First-principles data

| formula | symmetry | theory | remark | ΔE_mix vs. Im3̄m Cr and Im3̄m Mo [meV/atom] |
|---|---|---|---|---|
| Cr₃Mo | Fm3̄m | PBE | doubtful: it includes the strain energy of another functional's geometry | 56.98 |